First-principles data

MnRu4Pb3 in I4/mmm, -0.8% biaxial strain in the (001) plane / HSE06 / computed band gap 0.00 eV
tetragonal SrMnInP in P4/nmm / HSE06 / computed band gap 0.00 eV
Sr2Mg2ZnHg3Si4 in Cm, on the lattice of Sr2Mg2ZnCu3Si4 / PET-OMat-S (machine-learned potential) / GH 37.46 GPa / E_VRH 100.5 GPa / ν (Hill average) 0.341 / longitudinal acoustic velocity (polycrystalline average) 4.598 km s⁻¹ / polycrystalline transverse sound velocity 2.257 km s⁻¹ / θD from the mean sound velocity 283.4 K
orthorhombic Os5Ir in Amm2 / HSE06 / computed band gap 0.00 eV
HfCuSiAs in P4/nmm, +1.5% shear strain between [001] and [100] / rMGGAC (remark: doubtful: the run may have ended in a false, metastable or unconverged electronic or spin state) / DOS near EF (about ±0.2 eV) 0.152 states/eV per atom
hexagonal Nb2AlN in P63/mmc, -2.4% biaxial strain in the (10-10) plane / PBEsol / computed band gap 0.00 eV
orthorhombic MgRuIn in Amm2 / PET-MAD-S 1.6 (machine-learned potential) / incompressibility 107 GPa
monoclinic AgBi2S3Cl in P21/m, +1% biaxial strain in the (001) plane / PBE0@PBE / computed direct band gap 2.548 eV